Computed values

Task: estimate the PBEsol result for Ca3CuN2S [P4/mmm].
Answer: computed band gap 0.00 eV

Task: estimate the r2SCAN result for neutral antisite Cd on the Ge sublattice in Cd2GeSe4 [I-4] (supercell of 35 atoms) (remark: doubtful: the moment doesn't fit the electron count, so bands are partly filled on this k-mesh).
Answer: total spin moment per cell 1.571 μ_B and highest spin magnetic moment among all atomic sites 0.170 μ_B

Task: estimate the PBEsol result for P substituting for N (next to 1 Al and 3 Ga) in InGa5Al2N8 [P-4m2] (1 in 16).
Answer: substitution energy E_sub 2.04 eV

Task: estimate the HSE06 result for a (101) film of NbPd (about 9 Å thick ({111} on the underlying cubic axes)).
Answer: E_vac − EF 4.60 eV

Task: estimate the PET-OMat-S (machine-learned potential) result for Ni8Cu2Au [C2/m].
Answer: atomic volume 11.6 Å^3/atom

Task: estimate the HSE06 result for a neutral Ca vacancy in CaZr3N4 [P6_3/mmc] (supercell of 48 atoms).
Answer: electronic DOS in a window of about ±0.4 eV centered on the Fermi energy 0.173 states/eV per atom

Q: What does HSE03 give for Ti2IrGe2(100) surface [P4/mnc] (12.8 Å slab) (remark: doubtful: it includes the strain energy of another functional's geometry)?
A: The surface energy per unit area is 1.57 J/m².

Q: What does MACE-MPA-0 (machine-learned potential) give for chalcopyrite-type zinc silicon phosphide?
A: The atomic volume is 19.6 Å^3/atom.